Formula; System; Functional; Remark; ΔG at 25 °C from the lower to the upper of the two points defining the ωB97M-V barrier [kJ mol⁻¹]
the aqueous cleavage of the Si-O bond of Si(OH)-O at a corner of the cube Si8O12, whose other corners bear H (a cluster model of SiO2) by HF with H3O⁺; 3 further explicit waters, etchant at 1 mol/L, its parts already together, associative path; B3LYP-D4/C-PCM; this method missed its lab check; 76.0
aqueous cleavage of the Si-O bond of Si(OH)2F-OH by HO2⁻ (keeping its O-O bond); plus 3 explicit H2O, etchant conc. 1 M, proceeding associatively; B3LYP-D4/C-PCM; this method missed its lab check; 48.5
Ge–F hydrolysis of [GeF4-F]⁻ (aq, HF-assisted); plus 3 explicit H2O, etchant conc. 1 M, proceeding associatively; B3LYP-D4/C-PCM; this method missed its lab check; 71.0
the aqueous cleavage of the Si-H bond of SiH2(CH3)-H (a cluster model of hydrogen-rich SiC or SiCO) by HF; 3 further explicit waters, etchant at 1 mol/L, direct path with no adduct; B3LYP-D4/C-PCM; this method missed its lab check; 111.2